Simulation summary

MoSnS$_{4}$ [P$\bar{6}$m2, no. 187] / r2SCAN+D3(BJ) / formation energy -0.55 eV per atom
TiSSe, sheet / DFT-PBE (remark: doubtful) / work function 5.36 eV
NbTaV$_{2}$O$_{8}$ [C222, no. 21] / AM05 (remark: doubtful) / density of states within about 0.4 eV of the Fermi level 0.520 states/eV per atom / spin polarisation near the Fermi level 87.94 %
InAlB$_{4}$N$_{6}$ [Cm, no. 8] / DFT-PBE / volume 10.1 Å³ per atom
TiBaO$_{3}$ [Pm, no. 6] / DFT-PBE / lattice constant a 3.991 Å / lattice constant b 3.991 Å / lattice constant c 4.181 Å
InRbTe$_{2}$, (101) surface slab, about 8 Å thick, with Au for the outermost Rb / HSEsol / ionization potential 5.79 eV
(100)-oriented TaTiS$_{2}$ surface [Imm2, no. 44], 6.6 Å film / DFT-PBE / surface energy 1.50 J/m²
CdMg$_{5}$S$_{6}$ [P31m, no. 157] / r2SCAN+rVV10 (remark: doubtful: it includes the strain energy of another functional's geometry) / energy of mixing from CdS and MgS in the P63mc structure 0.409 meV/atom
MoWS$_{4}$ [Pmmn, no. 59], free-standing 2D crystal, 2 layers / DFT (LDA) / electron affinity 4.41 eV
Al$_{2}$AsP [P3m1, no. 156], neutral Al$_\text{P}$ (site 1 of 2), 32-atom cell / DFT-PBE (remark: doubtful: the moment doesn't fit the electron count, so bands are partly filled on this k-mesh) / net spin moment of the cell 0.620 μB / largest spin moment on one atom 0.066 μB
(100)-oriented FeCo surface [Cmmm, no. 65], 8.3 Å film / DFT-PBEsol / surface energy 2.89 J/m²
Pd$_{2}$CoRuSi$_{8}$ [P2/m, no. 10], neutral Si$_\text{Pd}$ (site 1 of 2), 24-atom cell, from the pure elements / PET-OMat-S (machine-learned potential) (remark: doubtful: it relaxed to a cell whose proportions differ from the given one's by over 8%) / formation energy 1.83 eV